Simulation summary

NaLi2NpI6 (R3) was studied in r2SCAN+rVV10, where its absolute local spin moment on Np including SOC equals 3.72 μB and its total spin magnetization with SOC equals 3.88 μB per formula unit.